r2SCAN+D3(BJ) run on HT-copper(I) cyanide (R3m), lattice fixed to that of AgCN finished: electron band mass = 0.71 m_0
HSE06+D3 run on C12H4F4Cl2Se2 (P-1), -0.5% axial strain in the [010] direction (remark: doubtful) finished: electron band mass = 3.41 m_0
r2SCAN run on ZrHf3O8 (R-3m) finished: electron band mass = 1.27 m_0
LDA+U run on ZrW2O8 (P-3m1) finished: electron band mass = 0.76 m_0
r2SCAN+D3(BJ) run on Ga5In3Se5S3 (P3m1) finished: electron band mass = 0.16 m_0
r2SCAN+rVV10+SOC run on C4H6N2S2Sn (Pmmn) finished: electron band mass = 1.22 m_0
PBEsol run on SnNa2MgTe4 (I-4) finished: electron band mass = 0.67 m_0
MN15-L run on SbGaF6 (R-3) finished: electron band mass = 0.64 m_0